First-principles data

bare, unpassivated (-111) surface of the monoclinic polymorph of HfO2, C atom (bonded to 3 H and Si; one of 3 alike) of intact adsorbed SiHMe3, θ = 0.76 nm⁻² / r²SCAN ΔSCF on r²SCAN+rVV10 geometries (remark: its lab check passed, but had no case like this) / BE(C 1s) relative to E_vac of the surface prior to adsorption (single-line experimental calibration) 289.75 eV
β-Ga2O3 (C2/m), F on O's site next to Mg on Ga's site, charge +1, spin 1/2, on the O site with 3 Ga at a mean 1.91 Å and the Ga site with 6 O at a mean 2.00 Å, about C1 symmetry, nucleus: O with 3 Ga at 1.85 to 1.93 Å, 2.77 Å from the atom with the most spin / DD-PBE0 on HSE06 geometries / ¹⁷O A_iso -4.52 MHz / anisotropic ¹⁷O hyperfine coupling constant b (A∥ = a + 2b) -5.25 MHz / e²qQ/h for ¹⁷O 6.68 MHz / Voronoi atomic spin population ρ 0.027 electrons
surface reaction Al(N(CH3)2)3* -> Al(N(CH3)2)2* + N(CH3)2* on Al3Sc(111) terminated by both Al and Sc, precovered with 5.4 I per nm², simulation cell of 2.03 nm² in the surface plane / harmonic transition-state theory on r²SCAN+rVV10//rev-vdW-DF2 (remark: the same calculation in rev-vdW-DF2 missed its lab check on clean surfaces' barriers; the surface itself rearranges; may be too fast, as any rise to the separated fragments isn't counted) / log10(kf/s⁻¹) at 200 °C 3.9 / log10(kf/s⁻¹) at 300 °C 5.8 / log10(kf/s⁻¹) at 400 °C 7.2
bilayer of PtSSe (S-Pt-Se from the bottom) on PtSSe (Se-Pt-S from the bottom) in AcB CaB stacking, site order: bottom to top, uppercase = anion / LDA (remark: not checked against measurements) / vertical distance between the nearest atomic planes of adjacent layers 2.538 angstrom / electrostatic potential difference (vacuum above minus vacuum below) -128.3 mV / interlayer shear mode (SM) frequency for rigid layers 21.2 cm^-1 / interlayer breathing mode of rigid layers 34.0 cm^-1 / mean on-site electrostatic potential of the top layer with respect to that of the bottom layer -115.1 mV
clean In-adatom InN(0001)-(2×2) surface, reaction B(C2H5)3(g) → B(C2H5)2* + C2H5* (dissociative adsorption; B(C2H5)2 goes to the In adatom and C2H5 to the In rest atom) at an adatom and the nearest rest atom (bare In and bare In), 1.30 nm² slab cell / rev-vdW-DF2//r²SCAN+rVV10 (remark: r2SCAN+rVV10 missed its lab check on barriers; its electronic state is in doubt; the path was followed in a higher electronic state) / apparent barrier referenced to separated reactants 0.59 eV
non-crystalline In–Ga–Zn oxide with [In]:[Ga]:[Zn] = 3:1:1, O atom (neighbours Zn at 1.84 Å (which has 3 O), Zn at 1.89 Å (4 O), In at 2.07 Å (5 O); 2.65 Å from the defect) at an O vacancy (charge 0; the missing O was bonded to 3 In and 1 Zn; nearest metals In at 1.8 Å, In at 2.1 Å, Zn at 2.4 Å, In at 2.4 Å and Ga at 2.9 Å) / LAK on r²SCAN geometries (remark: such values missed their lab check; a learned potential made the glass) / C_Q(¹⁷O) 4.72 MHz / asymmetry ηQ of the quadrupole coupling tensor 0.15
BHN(C(CH3)(NCH3))(CH3)* → Me-amd* + BH* on the Co(0001) surface, Me-amd: N,N'-dimethylacetamidinate / harmonic transition-state theory on r²SCAN+rVV10//rev-vdW-DF2 (remark: the same calculation in rev-vdW-DF2 missed its lab check on barriers) / log10(kf/s⁻¹) at 200 °C 6.3 / log10(kf/s⁻¹) at 300 °C 7.6 / log10(kf/s⁻¹) at 400 °C 8.6 / log10 of the reverse rate constant in s⁻¹ at 300 °C, per site at unit coverages 9.7
freestanding Hf0.5Zr0.5O2 membrane with (001) faces and 6 cation layers, derived from the polar oIII polymorph (Pca2_1), polar axis c, Hf and Zr in alternate planes, with 2 × (OH⁻ added on the positive face and H⁺ added on the negative face) per 26 Å² cell, faces named by its polarization as cut / PBEsol on r²SCAN+rVV10 geometries (remark: not checked against measurements; the film left that phase as it relaxed, and what it became depends on the search; rough, as the bare film leaves this phase) / reaction energy relative to the bare film per pair of charges added to the surfaces, with uptake of H2O (negative if favorable) -1.984 eV
antipolar orthorhombic (Pbca) Hf0.5Zr0.5O2 doped with 12.5 cat.% Y, charge-compensated by oxygen vacancies on 3.12% of the O sites, epitaxially strained to the (111) plane of the polar phase at +2% biaxial strain, in its own lowest-energy orientation, single Hf14Zr14Y4O62 SQS / HSE06 on r²SCAN+rVV10 geometries (remark: not checked against measurements; the polar phase is strongly distorted) / highest occupied energy level vs. that of the ferroelectric Pca2_1 film, aligned on the anions -0.10 eV / ΔEC relative to the polar Pca21 film (aligned at the anions) 0.01 eV
one S atom on free-standing graphene with a trivacancy / RPBE-D3(0) on r²SCAN+rVV10 geometries (remark: r2SCAN+rVV10 missed the one such barrier measured; bonds of the sheet break open; the top is a crossing of two spin states, not a saddle; partly strain, at r2SCAN+rVV10's lattice constant) / transition-state energy for permeation relative to the free atom -4.75 eV / energy at the transition state for passing through, with respect to adsorption on the pristine sheet -4.14 eV
the reaction Rh(EtCp)(cod)* → Rh(cyclo[CH2CH2CHCHCH2CHCHCH])(EtCp)* + H* on Rh(211) precovered with 7.3 CO per nm², 1.78 nm² cell, cod: 1,5-cyclooctadiene / harmonic transition-state theory on rev-vdW-DF2 (remark: this method missed its lab check on clean surfaces' barriers; the saddle has no imaginary mode on a rigid slab; may be too fast, as any rise to the separated fragments isn't counted) / log10(kf/s⁻¹) at 200 °C 3.9 / log10(kf/s⁻¹) at 300 °C 5.4 / log10(kf/s⁻¹) at 400 °C 6.5 / log10 of the reactive uptake coefficient at 300 °C, excluding site blocking by the layer 0.0
monoclinic GaAl7N8 (Cm), Li_Al, ordered alloy, Wyckoff position 2a, coordinated by 4 N at an average distance of 1.90 Å / HSE (remark: a further charge may be stable) / most positive stable charge state 1 e
Sn on Ta's site in amorphous TaB2, mean over sites / r²SCAN (remark: a learned potential made the glass) / electrons lost by Sn according to Bader charge analysis 0.80 e / atoms-in-molecules (AIM) volume of Sn 14.9 Å^3 / atomic magnetic moment of Sn 0 Bohr magnetons / nearest-neighbour distance from Sn 2.30 angstrom
OH⁻-mediated Si–Si scission of SiF3-Si(SiH3)(GeH3)2 (a cluster representing SiGe) in aqueous medium, explicit solvation by 3 further H2O, 1 mol dm⁻³ etchant, by an associative mechanism / ωB97M-V/SMD//B3LYP-D4 (remark: this method missed its lab check) / electronic energy change from the isolated reactants to the product complex -242.7 kJ mol⁻¹
orthorhombic TiSi2 (Cmcm), Al_Ti, chemical potentials bounded by the elemental phases or spontaneous vacancy formation, competing compounds not considered / PBEsol on r²SCAN geometries (remark: not checked against measurements) / Al impurity formation energy in the Ti-rich limit, referenced to bulk Al 3.67 eV / Al impurity formation energy in the Si-rich limit, referenced to bulk Al 1.65 eV
reaction Mo((CH3)3CN)2(N(CH3)2)2* → Mo(CH3C(CH2)(CH3)N)((CH3)3CN)(N(CH3)2)2* + H* on Mo/Si-terminated tetragonal MoSi2(110) / rev-vdW-DF2 / TS C···H distance (bond cleavage) 1.68 angstrom / ν‡ (magnitude of the imaginary frequency, fixed slab) 885 cm^-1 / net QTAIM charge on the adsorbate in the transition state -1.12 e / zero-point energy contribution to the forward activation barrier -0.15 eV
GaAl3P4 (P-43m), interstitial Cu, an ordered alloy, in the growth that favours it most, with chemical potentials relative to the elements of 0 eV for Cu / r²SCAN with HSE06 band edges + a hydrogenic model with r²SCAN's band mass (remark: a lower state may be missing; not checked against measurements) / E_f(q = 0, EF = E_VBM) 2.13 eV
Ti_6 on bare Si(100)-p(2×2) featuring buckled surface dimers, no passivation, best structure from the search, no reaction with the substrate / GGA-PBEsol (remark: the same calculation in r2SCAN+rVV10 missed its lab check; an atom lies within the surface; the intact adatom is only metastable; a larger cell may hold a lower, longer shape; rests on an intact structure that is metastable against reacting with the surface; a cluster fell apart in this method; the flat form isn't level) / energy per atom to break the cluster up completely into isolated adatoms on the surface -0.10 eV / reaction energy for cluster(N) → cluster(N−1) + isolated adatom, all adsorbed 0.06 eV
CuBr surface with (110) orientation, reaction Cu(CO)* + Br* → Cu vacancy + CuBr(CO)(g) at a top Cu atom (originally bonded to 3 Br), lateral cell area of 1.78 nm² / rev-vdW-DF2//r²SCAN+rVV10 (remark: not checked against measurements; the whole slab distorted, so it may not be the real surface) / energy cost of releasing the etch product from the surface into the gas phase 1.36 eV
gaseous ZrH(NHMe)3, name: hydridotris(methylamido)zirconium / G0W0@ωB97X-D3(BJ)//ωB97X-D3(BJ) (remark: not checked against measurements) / binding energy of the occupied level numbered 7 from the HOMO, degenerate sets counted once 14.8 eV / binding energy of the occupied level numbered 8 from the HOMO, degenerate sets counted once 16.0 eV / binding energy of the occupied level numbered 9 from the HOMO, degenerate sets counted once 21.3 eV / binding energy of the occupied level numbered 10 from the HOMO, degenerate sets counted once 26.4 eV / binding energy of the occupied level numbered 11 from the HOMO, degenerate sets counted once 36.0 eV
non-crystalline In–Ga–Zn oxide with [In]:[Ga]:[Zn] = 1:1:4, O atom (of a hydroxyl; neighbours Ga at 1.87 Å (which has 4 O), Zn at 2.10 Å (4 O), Zn at 2.25 Å (4 O); H at 0.986 Å; 0.99 Å from the defect) at interstitial H (charge -1; as a hydroxyl; nearest metals Ga at 2.4 Å, Ga at 2.6 Å, Ga at 2.6 Å, Zn at 2.7 Å and Zn at 2.8 Å) / HSE06 ΔSCF on r²SCAN geometries (remark: a learned potential made the glass; it may ionize in a larger cell; metals trap two of the electrons, and in HSE06 such forms are almost never as stable as charge +1; includes a lasting rearrangement of the glass; without the cell's charged background, about 0.2 eV higher per unit of positive charge) / O 1s BE shift vs. mean O BE of the defect-free film 2.05 eV
rhombohedral BaTiO3, Ca_Ba / r²SCAN with HSE06 band edges (remark: the carriers may be the host's own; a charge may not be stable; a further charge may be stable) / most positive stable charge state 2 e
tetragonal (P42/nmc) Hf0.5Zr0.5O2 doped with 6.25 at.% Sn (cation basis), epitaxially strained to the (111) plane of the polar phase at -2% biaxial strain, in its own lowest-energy orientation, single Hf15Zr15Sn2O64 SQS / GGA-PBEsol (remark: the same calculation in r2SCAN+rVV10 missed its lab check; the tetragonal cell is distorted, and is tetragonal only on average) / film energy relative to the polar orthorhombic phase (Pca2_1) film 11.7 meV per formula unit
non-crystalline In-Zn oxide of metal composition In:Zn = 1:2, Zn atom (bonded to 4 O; to 5 O without the defect; 3.84 Å from the defect) at an O vacancy (charge +2; the missing O was bonded to 2 In and 2 Zn; nearest metals Zn at 1.7 Å, In at 2.2 Å, In at 2.3 Å, Zn at 2.9 Å and Zn at 3.2 Å) / r²SCAN (remark: such values missed their lab check; a learned potential made the glass) / C_Q (e²qQ/h) of ⁶⁷Zn 25.3 MHz / asymmetry ηQ of the quadrupole coupling tensor 0.27